## Fe6AlGe (P4/mmm)
r2SCAN results
bulk modulus B: 163 GPa

## Sc₅ZrN₆ (C2/m)
r2SCAN results
bulk modulus B: 222 GPa

## Ca₄ZrN₄ (P-1)
r2SCAN results
bulk modulus B: 93 GPa

## SrCa₂O₃ (Immm)
r2SCAN results
bulk modulus B: 107 GPa

## tI32-BaGe₃
r2SCAN+rVV10 results
bulk modulus B: 51 GPa

## LaCuGa₃ (I4mm)
r2SCAN results
bulk modulus B: 87 GPa

## AgSc₆S₄ (Cmcm)
r2SCAN results
bulk modulus B: 95 GPa

## Ac₆NpO₁₂ (R-3)
r2SCAN results
bulk modulus B: 115 GPa

## TaPt₆Zn (Fm-3m)
r2SCAN results
bulk modulus B: 263 GPa

## Zr₅Rh₃ (P6₃/mcm)
r2SCAN results
bulk modulus B: 150 GPa

## Y₃Ni₂In₃ (P-62m)
r2SCAN results
bulk modulus B: 78 GPa

## B2 SmRh
r2SCAN results
bulk modulus B: 110 GPa